- TaNbO₅ (Cc, #9), neutral O vacancy (site 5 of 5), 28-atom host supercell, chemical potentials taken from the elemental phases: WC (remark: doubtful: it includes the strain energy of another functional's geometry) defect formation enthalpy ΔH_f 4.98 eV
- MoAl(100) surface (P4/nmm, #129), 8.0 Å thick layer: r2SCAN DOS near E_F (about ±0.2 eV) 0.850 states/eV per atom